Simulation summary

We ran rev-vdW-DF2 on the reaction SiCl2F* → SiClF* + Cl* on Co/Si-terminated CoSi2(110) (remark: not checked against measurements) and found that its reaction energy with each species adsorbed separately is 0.05 eV.
We ran r2SCAN+rVV10//rev-vdW-DF2 on the CH3F* → CH3* + F* step on the (101) face of Al/Cu-terminated θ-CuAl2 (remark: not checked against measurements) and found that its reaction energy with each species adsorbed separately is -2.50 eV.
When the reaction Al(Me-amd)I* → Al(Me-amd)* + I* on Al/Cu-terminated η2-CuAl(001) (axes b < c < a) (Me-amd: N,N'-dimethylacetamidinate) is calculated with r2SCAN+rVV10//rev-vdW-DF2 (remark: this method puts whole depositions too far uphill), the reaction energy with each species adsorbed separately is 0.82 eV.
When the reaction N2O* → NO* + N* on Ru(0001) precovered with 9.8 O per nm² (1.02 nm² cell) is calculated with r2SCAN+rVV10//rev-vdW-DF2 (remark: not checked against measurements), the reaction energy with each species adsorbed separately is -0.97 eV.
We ran rev-vdW-DF2//r2SCAN+rVV10 on the ligand transfer F* + GaCl3 → Cl* + GaFCl2, which hands Cl to a top Mg atom (originally bonded to 5 F) on MgF2(110) (1.58 nm² cell) (remark: not checked against measurements; the ligand ends on another atom) and found that its energy of reaction between the separated reactants and the separated products is 0.75 eV.
When the reaction Rh(MeCp)* + H* → Rh* + MeCpH* on Rh(100) (MeCpH: 1-methylcyclopentadiene) is calculated with r2SCAN+rVV10//rev-vdW-DF2 (remark: this method puts whole depositions too far uphill; a ligand is bound by another atom than usual; an adsorbate's ring lies on the surface, and has nearly left its metal), the reaction energy with each species adsorbed separately is 0.71 eV.
When CH3CH2I* → CH3CHI* + H* on Mo(110) precovered with 5.3 Br/nm² (cell cross-section 1.12 nm^2) is calculated with rev-vdW-DF2 (remark: not checked against measurements; an adsorbed state may be short-lived), the reaction energy with each species adsorbed separately is 2.17 eV.
We ran rev-vdW-DF2 on the reaction SiH2Cl2* → SiHCl2* + H* on Ru/Si-terminated CsCl-type RuSi(110) with 2.1 trimethylenemethane (tmm) per nm² preadsorbed (0.97 nm² cell, tmm: trimethylenemethane) (remark: not checked against measurements; the surface itself rearranges; the layer rearranges into a higher form than its reference, and a lower one may exist; an adsorbed state may be short-lived; it may split as it lands) and found that its reaction energy with each species adsorbed separately is -0.53 eV.
When SiH3SiH2SiH2* dissociation to SiH3SiH2* and SiH2* on the mixed Ni/Si termination of NiSi(010) (b < a < c setting) is calculated with optB88-vdW//rev-vdW-DF2 (remark: not checked against measurements; an adsorbate has partly split), the reaction energy with each species adsorbed separately is -0.57 eV.
When the reaction AlH(N(CH3)2)* → AlH* + N(CH3)2* on Al-terminated D023-ZrAl3(110) is calculated with optB88-vdW//rev-vdW-DF2 (remark: this method puts whole depositions too far uphill), the reaction energy with each species adsorbed separately is -0.02 eV.
When the reaction SiH4(g) → SiH3* + H* (dissociative adsorption; SiH3 goes to the In atom and H to the N atom) at two top atoms that face each other across a trough (bare In and bare N) on adsorbate-free InN(10-10) (periodic surface cell, 1.61 nm²) is calculated with r2SCAN+rVV10 (remark: not checked against measurements; other bonds change too; the product isn't quite the equation's), the reaction energy from separated reactants to product is -1.02 eV.
We ran r2SCAN+rVV10 on the reaction Hf-O + H2S → Hf-SH + H-O of one molecule with one Hf-O bond in HfO2 glass (lowest value found among bonds of this type) (remark: this method missed its lab check on reaction energies; a learned potential made the glass; the search is unsure in glasses with a metal; the attacked bond doesn't fully break) and found that its energy of reaction from the separated gas molecule and glass, negative when energetically favored is 0.03 eV.
When the etch step (*N)SiF3 + HF(g) → *NH + SiF4(g) (HF breaking the last Si-N back bond, with a neighbouring group of the surface as the proton's relay; once the site has reacted with 2 HF; the site also has a dative bond to *NH2) on a-Si3N4 surface model with 4.3 NH2 sites and 4.3 NH sites per nm² (attack on the 1.73 Å bond of Si, initially 1.61, 1.61 and 1.63 Å from its three F neighbours and 1.73 and 2.15 Å from its two N neighbours, 1.16 nm² slab cell) is calculated with rev-vdW-DF2//r2SCAN+rVV10 (remark: not checked against measurements; its edge-sharing tetrahedra may be unusually reactive; one patch of a glass that a learned potential made; one site of one small amorphous model; the surface is metastable, as it has a lower form), the net energy change from isolated reactants to isolated products is -0.45 eV, the reaction energy from separated reactants to adsorbed products is -1.04 eV and the desorption energy of the gas-phase product is 0.60 eV.
We ran rev-vdW-DF2 on *SiH2Cl → *SiH2 + *Cl on the Si/Ti-terminated Ti5Si3(0001) facet (remark: not checked against measurements; the program warned about an electronic state) and found that its reaction energy with each species adsorbed separately is -1.08 eV.
We ran RPBE//rev-vdW-DF2 on the reaction MoH2(Cp)* → MoH(Cp)* + H* on Si-terminated Mo5Si3(110) (remark: this method puts whole depositions too far uphill) and found that its reaction energy with each species adsorbed separately is -0.33 eV.
When the reaction TiCpCl3* → TiCpCl2* + Cl* on Si/Ti-terminated C54-TiSi2(131) (axes a < b < c) is calculated with rev-vdW-DF2 (remark: this method puts whole depositions too far uphill), the reaction energy with each species adsorbed separately is -1.48 eV.